aluminum nitride (AlN), Al-site vanadium, lowest formation energy configuration for each q by DFT-HSE06 (remark: not checked against measurements) -> defect relaxation volume for q = 0 3.6 Å3, biaxial strain coefficient of the formation energy, (001) plane, tensile strain positive, charge state q = 0 -100 meV/%, ∂E_form/∂ε for [100] uniaxial loading with free lateral relaxation, tensile strain positive, charge 0 -36 meV/%
α-cristobalite SiO2(101) with 4.9 single silanols per nm², Co atom (in C8H17CoN2; bonded to 2 N, and to 2 O of the surface) of the adsorbed product of the step O-H* + Co(iPr-amd)2 → O-Co(iPr-amd)* + HiPr-amd (iPr-amd = N,N'-diisopropylacetamidinato), coverage 0.61 per nm² by HSE06 ΔSCF on r2SCAN+rVV10 geometries (remark: not checked against measurements; the product may have lower forms; less sure, as electrons probably drifted into a level that the hole pulls down; about the mean of a spin-split line; functionals disagree widely; less sure for a transition metal in a compound) -> core-level cobalt 2p3/2 binding-energy shift relative to Co bonded to 7 C in gaseous CoCp(CO)2 0.30 eV
baddeleyite-type hafnium oxide, complex of Hf-site La and Hf-site Lu, charge -1, spin 1/2, about C1 symmetry, nucleus: O with 1 Hf at 2.07 Å, 1 O at 2.13 Å, 1 Lu at 2.14 Å and 1 La at 2.30 Å, with the most spin by DD-PBE0 on HSE06 geometries (remark: this charge is never the stable one) -> isotropic hyperfine interaction with the oxygen-17 nucleus -51.6 MHz, anisotropic part b of the ¹⁷O hyperfine interaction (A∥ = a_iso + 2b) -87.0 MHz, ¹⁷O NQCC -9.30 MHz, spin density integrated over the atom's Voronoi cell 0.528 electrons
amorphous indium-gallium oxide (2:1 In:Ga), O atom (bonded to 3 In at 2.02 to 2.15 Å), pristine structure from quench run 5 by r2SCAN with semicore states (remark: such values missed their lab check; a learned potential made the glass) -> ¹⁷O quadrupolar coupling constant C_Q 5.04 MHz
zinc blende Al0.75Sc0.25N co-doped with 4.17% Mg and 4.17% Zr on the cation sites, stress-free, Al32Sc12Zr2Mg2N48 SQS supercell, one configuration by r2SCAN+rVV10 -> effective coordination number of Al 4.0, mean bond length around Al 1.911 angstrom, effective coordination number of Sc 4.0, mean bond length around Sc 2.067 angstrom, effective coordination number of Mg 4.0, mean bond length around Mg 2.054 angstrom
ordered Hf0.5Zr0.5O2 (space group Pc, No. 7), complex of O-site F and Hf-site La, atomically ordered alloy, global-minimum geometry for each charge state q by DFT-HSE06 (remark: not checked against measurements) -> (2−/−) defect level above the top of the valence band 5.29 eV, ∂(ε(-1/-2) − E_VBM)/∂P 13 meV/GPa, linear pressure coefficient of E_CBM − ε(-1/-2) -2 meV/GPa
non-polar orthorhombic (Pbcn) Hf0.5Zr0.5O2, clamped to the polar phase's (101) plane at +2% biaxial strain, in its own lowest orientation, one quasi-random Hf16Zr16O64 cell by DFT-r2SCAN (remark: not checked against measurements) -> energy relative to the polar o-phase (Pca2_1) film 30.5 meV per formula unit
amorphous gallium-zinc oxide (1:1 Ga:Zn), O atom (bonded to 2 Ga and 1 Zn; 3.04 Å from the defect) at an O vacancy holding one H (charge -1; as H on metal; the missing O was bonded to 2 Ga and 1 Zn; nearest metals Ga at 1.2 Å, Ga at 1.8 Å, Zn at 2.1 Å, Ga at 3.4 Å and Ga at 3.7 Å) by HSE06 on r2SCAN geometries (remark: such values missed their lab check; a learned potential made the glass; metals trap two of the electrons) -> ¹⁷O quadrupolar coupling constant C_Q 6.57 MHz
amorphous In2O3, O atom (bonded to 4 In; 3.02 Å from the defect) at interstitial H (charge +1; as a hydroxyl; nearest metals In at 2.4 Å, In at 2.6 Å, In at 2.7 Å, In at 2.9 Å and In at 3.0 Å) by HSE06 on r2SCAN geometries (remark: such values missed their lab check; a learned potential made the glass) -> ¹⁷O quadrupolar coupling constant C_Q 2.15 MHz
Ir(111), with a quarter layer of O in fcc hollows (2×2), surface Ir atom (bonded to 9 Ir, and to Mo of the adsorbate; 1.3 Å below the adsorbate-free surface's top heavy atom) beside reacted MoCl5 (split into Cl4Mo (on Ir and O) and Cl (on Ir)), coverage 0.98 per nm² by RPBE ΔSCF on r2SCAN+rVV10 geometries (remark: its lab check passed, but had no case like this; other products may be lower) -> Ir 4f7/2 BE (vs. EF, one-point calibration to experiment) 60.63 eV, iridium 4f7/2 core-electron binding energy shift (ΔCEBE) from the same level in the substrate -0.18 eV
4H-silicon carbide, complex of Si-site Ga and Si-site P, 4H, q = 0, Cs symmetry by DFT-r2SCAN -> average P–C bond length over 4 bonds to the defect P 1.815 angstrom, total magnetic moment (spin contribution) 0 μB
hafnon (hafnium silicate), complex of Si-site Al and Hf-site Y, charge -1, spin 1/2, about Cs symmetry, nucleus: Al with 4 O at 1.70 to 1.79 Å, part of the defect, 1.79 Å from the atom with the most spin by DFT-HSE06 (remark: the isotropic part lacks core polarization) -> ²⁷Al Fermi contact coupling A_iso -23.1 MHz, ²⁷Al anisotropic hyperfine constant b (A∥ = a + 2b) 1.51 MHz
In-Ga-Zn oxide (amorphous, 10:1:1 metal atomic ratio), O atom (bonded to 3 In and 1 Zn; 3.73 Å from the defect) at interstitial H (charge +1; as a hydroxyl; nearest metals In at 2.6 Å, In at 2.6 Å, Zn at 2.7 Å, In at 2.8 Å and In at 3.3 Å) by HSE06 on r2SCAN geometries (remark: such values missed their lab check; a learned potential made the glass) -> ¹⁷O quadrupolar coupling constant C_Q 2.46 MHz
gaseous TeI4, name: tellurium tetraiodide by binary-encounter-Bethe (BEB) theory on G0W0 levels//ωB97X-D3(BJ) (remark: this method missed its lab check) -> maximum of the total ionization cross section σ_ion(E) for electron collisions 28.5 Å²
SiBr3N(CH3)2* dissociation to SiBr2N(CH3)2* + Br* over Si-terminated HfSi(210) (lattice constants b < c < a) by harmonic transition-state theory on r2SCAN+rVV10//rev-vdW-DF2 (remark: the same calculation in rev-vdW-DF2 missed its lab check on barriers; a bond is so stretched that an adsorbate may be little more than its pieces; the saddle is mainly another motion than the bond's breaking) -> common logarithm of the rate constant of the back reaction in s⁻¹ per site, at 300 °C and unit coverages -4.0
clean β-Si3N4(0001) slab, O atom (in C12H9Co2O6; bonded to C, and to Si of the surface; O-C 1.32 Å, O-surface Si 1.69 Å; one of 2 alike) of reacted dicobalt hexacarbonyl tert-butylacetylene (split into C12H9Co2O6 (on N and Si) and H (on N)), adsorption density 0.67 nm⁻² by r2SCAN on r2SCAN+rVV10 geometries (remark: the surface is metastable, as it has a lower form; other products may be lower) -> Bader atomic charge q(O) in the electronic ground state -1.39 e, net Bader charge of the core-ionized oxygen atom, core-hole charge included -0.82 e, change in adsorbate Bader electron population from the ground state to the core-hole state (overestimates electron transfer) 0.30, max–min spread in initial-state O 1s chemical shifts among like atoms 0.39 eV